HSE06@PBE run on Janus SnSSe (P3m1), atomically thin sheet, 4 layers (remark: doubtful) finished: ionization potential = 6.84 eV
DFT (PBE) run on wurtzite SnC (P63mc), (11-20) surface, 10.7 Å film, hydrogen-capped finished: ionization potential = 4.56 eV
HSEsol run on (110)-oriented chalcopyrite zinc tin antimonide surface, 4.4 Å film finished: ionization potential = 5.22 eV
DFT (PBEsol) run on (11-20)-oriented lithium thiogallate surface (P3m1), 3.8 Å film finished: ionization potential = 6.57 eV
DFT (PBE) run on (10-10)-oriented wurtzite cadmium telluride surface, 16.2 Å film finished: ionization potential = 5.30 eV [measured: CdTe (phase not stated): ionisation energy = 5.78 eV (photothreshold)]
r2SCAN+D3(BJ)-ATM run on (100)-oriented hafnium titanate surface (C2/m), 6.1 Å film finished: ionization potential = 5.86 eV
DFT (PBE) run on (110)-oriented chalcopyrite silver indium selenide surface (I-42d), 13.1 Å film finished: ionization potential = 5.54 eV
DFT (PBE) run on (11-20)-oriented w-boron nitride surface (P6_3mc), 8.9 Å film finished: ionization potential = 6.63 eV